DFT results

HISS+SOC run on Ti3TaNb2W3Al3 (#44), -1% biaxial strain parallel to (001) finished: volume = 16 Å³/atom
r2SCAN run on Au2AsPSe8 (C2) (remark: doubtful) finished: mean electronic relative permittivity = 10.38, long-wavelength refractive index (mean over directions) = 3.222